Computed values

PBEsol on HSE06 geometries gives Si on Zr's site next to a vacancy of O in monoclinic ZrO2 (P21/c) (charge +1, spin 1/2, on the O site with 3 Zr at a mean 2.09 Å, about C1 symmetry) (remark: this charge is never the stable one) a spin population summed over all O atoms of 0.31 electrons, a spin population summed over all Si atoms of 0.01 electrons and a spin population summed over all Zr atoms of 0.68 electrons.